Computed values

Formula & Symmetry & Method & Distance from silicon to the furthest atom in its first coordination sphere [angstrom] \\
\hline
orthorhombic ordered Sn0.6Si0.1Ge0.3 & Imm2 & DFT-r2SCAN & 2.631 \\